First-principles data

Crystal	Space group	Method	Arithmetic mean of the Voigt and Reuss shear moduli [GPa]	Polycrystalline Young's modulus (Hill) [GPa]	ν (Hill average)	Calculated Vickers hardness (empirical relation) [GPa]	Polycrystalline P-wave velocity [km s⁻¹]
SnGeSi4	Imm2	DFT-PBEsol	49.69	122.8	0.235	7.503	6.210